formula & symmetry & case & functional & remark & result \\
\hline
ordered Hf₀.₅Zr₀.₅O₂ & P2₁ & Rh dopant on a Hf site, ordered alloy & HSE & - & highest stable charge 2 e; lowest stable charge -5 e \\
Al₇BN₈ & Cm & C dopant on a N site, ordered alloy, 2a site coordinated by 1 B and 3 Al at an average distance of 1.83 Å & DD-RSH-CAM & a further charge may be stable; this method missed its lab check & highest stable charge 5 e \\
wurtzite CdS & - & K dopant on a Cd site & DD-RSH-CAM & a further charge may be stable; this method missed its lab check & highest stable charge 2 e; lowest stable charge -1 e \\
ordered AlSb₀.₁₂₅As₀.₈₇₅ & F4̄3m & Fe dopant on an Al site, ordered alloy, 16e Wyckoff site, mixed As3Sb1 coordination shell, average bond length 2.49 Å & DD-RSH-CAM & a further charge may be stable; this method missed its lab check & highest stable charge 0.00 e; lowest stable charge -1 e \\
B-Nb₂O₅ & - & Hf dopant on a Nb site & DD-RSH-CAM & this method missed its lab check & highest stable charge 1 e; lowest stable charge -1 e \\
ordered Mg₀.₁₂₅Zn₀.₈₇₅Se & F4̄3m & Pt interstitial, ordered alloy & r2SCAN with HSE06 band edges & a lower state may be missing & highest stable charge 1 e; lowest stable charge 0.00 e \\